Crystal & Symmetry & System & Method & Remark & Result \\
\hline
monoclinic Ni4Pd3Co2 & C2/m, no. 12 & - & PET-OMat-S (machine-learned potential) & - & modulus of rigidity (Hill average) 73.87 GPa; Young's modulus (Voigt–Reuss–Hill average) 194.8 GPa; Poisson's ratio (Voigt–Reuss–Hill average) 0.318; polycrystalline P-wave velocity 5.269 km s⁻¹; aggregate shear-wave velocity VS 2.721 km s⁻¹; elastic-constant Debye temperature TD 391.6 K \\
ZrTa2Si2 & P4/mbm & (101) surface, 9.3 Å film & PBEsol & - & γ_surf 2.8 J m-2 \\
trigonal Bi4As2S3 & P-3m1, no. 164 & neutral As antisite on the Bi site (AsBi) (3-fold site), 36-atom cell, from the pure elements & r²SCAN+D3(BJ) & - & defect formation energy 0.8 eV \\
CrMnPd6 & P4/mmm & Fe substituting for Mn, 1 in 4 & r2SCAN & - & unit cell dimension a 3.888 Å; unit-cell parameter c 7.793 Å; average nearest-neighbor distance at the 12-coordinate dopant site 2.736 Å; relative change in volume per atom -0.432 % \\
Ti5WMn4 & P4/mmm & (110) surface, 6.3 Å film & PBEsol & - & computed band gap Eg 0.0 eV \\
trigonal Sn3CuAuCo & P-3m1, no. 164 & Fe incorporated on the Cu sublattice (FeCu), 1 in 6 & PBEsol & doubtful & spin polarisation in the vicinity of the Fermi level -5.25 %; total spin moment per cell 2.097 μ_B \\
YScAl2O6 & Pmn21 & - & SevenNet-0 (machine-learned potential) & - & E_form -3.3 eV atom⁻¹ \\
Ta4AlB10 & P6/mmm & Ti substituting for Ta (site 1 of 2), 25% Ti & PBEsol & - & electronic density of states near the Fermi level (within about 0.4 eV) 0.207 states/eV per atom \\
(100) tetragonal ZnAgSrSi2 surface & I-4m2, no. 119 & 8.5 Å film & r2SCAN & - & average nearest-neighbor distance 2.598 Å; slab thickness between the outermost nuclei 6.604 Å; closest atom–atom distance 2.336 Å \\
IrNi3Cu2 & P-3m1 & - & HSE06 & doubtful & net spin moment 0.7 Bohr magnetons per atom \\
(001) monoclinic AlCu4WTi2 surface & P2_1/m, no. 11 & 11.3 Å film & HSE06 & doubtful: it includes the strain energy of another functional's geometry & γ_surf 2.2 J m-2 \\
Mn3Pt2Ni5 & Pmmm & (110) surface, 4.2 Å film & HSE06 & doubtful: it includes the strain energy of another functional's geometry & γ_surf 1.6 J m-2 \\
Zn2RuTi3 & - & (101) film, about 9 Å thick ({310} on the underlying cubic axes), with Zr for the outermost Ti & HSE12s & - & computed band gap Eg 0.0 eV \\
hexagonal Mg2Ba & P6_3/mmc, no. 194 & Ca incorporated on the Ba sublattice (CaBa), 1 in 12 & r2SCAN & - & ΔE_sub 0.1 eV \\
(11-20) hexagonal LaSF surface & P-6m2, no. 187 & 8.2 Å film & HSE12s & - & ionisation energy 6.0 eV \\
tetragonal TaTi2Ge2 & P4/mbm, no. 127 & - & TASK & - & electronic density of states near the Fermi level (within about 0.4 eV) 0.422 states/eV per atom \\
Au8Al & C2/m & neutral C interstitial, 27-atom cell & PBEsol & - & maximum host-atom displacement 0.470 Å \\
TiSiO4 & P21/c & (001) surface, 9.5 Å film & MACE-MPA-0 (machine-learned potential) & - & γ_surf 1.0 J m-2 \\
C1b SnPtMn & - & - & PBEsol+DMFT & - & largest screened d-shell local moment in the paramagnetic phase 3.897 μ_B; largest instantaneous d-shell magnetic moment 4.000 μ_B \\
La2RuCo3 & P63/mmc & (10-10) surface, 13.3 Å film & HSE06 & - & computed band gap Eg 0.0 eV \\
MgPt5Ag2 & I4/mmm & (100) surface, 9.8 Å film & HSE06 & - & workfunction 4.9 eV \\
tetragonal PdTa & P4/nmm, no. 129 & - & OFR2 & - & electronic density of states near the Fermi level (within about 0.4 eV) 0.601 states/eV per atom \\
trigonal Ca2H3Cl & P-3m1, no. 164 & - & PET-OMat-S (machine-learned potential) & - & mean atomic volume 14 Å3/atom \\
tetragonal ZrGeO4 & I4_1/amd, no. 141 & - & HSE06 & - & E_form -2.7 eV atom⁻¹ \\